Compound, System, Theory, Remark, "Log10 of the reaction probability per collision from the gas (300 °C, if the layer doesn't block it)"
the reaction Si2H6* → SiH3SiH2* + H* on Mo(321) precovered with 7.2 Cl per nm², 1.11 nm² cell, harmonic transition-state theory on RPBE//rev-vdW-DF2, "the layer rearranges into a higher form than its reference, and a lower one may exist", -11.4
CH3CH2I(ads) → C2H5(ads) + I(ads) on Me-amd-precovered (3.1 nm⁻²) Ru(0001), "1.59 nm² cell, Me-amd: N,N'-dimethylacetamidinate", harmonic transition-state theory on optB88-vdW//rev-vdW-DF2, the same calculation in rev-vdW-DF2 missed its lab check on clean surfaces' barriers; any barrier to entering the layer is left out, -1.0
H elimination from the amidinate complex Rh(Me-amd)(CO)2* to Rh(CH3NC(CH3)NCH2)(CO)2* + H* on the C2H5-covered (5.1 per nm²) (111) face of rhodium, "1.57 nm² cell, Me-amd: N,N'-dimethylacetamidinate", harmonic transition-state theory on rev-vdW-DF2, "this method missed its lab check on clean surfaces' barriers; any barrier to entering the layer is left out; may be too fast, as any rise to the separated fragments isn't counted", -2.9